First-principles data

α-SnS [Pnma], neutral V_Sn center, Sn-rich
functional: r2SCAN+rVV10
E_f: 1.82 eV

PbTeSe3 [Pnma], neutral V_Se center, Se-rich
functional: r2SCAN+rVV10
E_f: 0.78 eV

BiInSe3 [Pnma], neutral V_Bi center, Bi-rich
functional: r2SCAN+rVV10
E_f: 2.91 eV

Ba4Ir2O9 [P-62m], neutral V_O center, O-rich
functional: r²SCAN
E_f: 2.32 eV

MgSnBi2 [I-42d], neutral V_Bi center, Bi-rich
functional: r2SCAN+rVV10
E_f: 1.47 eV

MgTiN2 [I-42d], neutral V_N center, N-rich
functional: r²SCAN
E_f: 4.30 eV

KCuSe [P63/mmc], neutral V_Cu center, Cu-rich
functional: r²SCAN
E_f: -0.33 eV

Al4GeS4 [F-43m], neutral V_S center, S-rich
functional: r²SCAN
E_f: 3.66 eV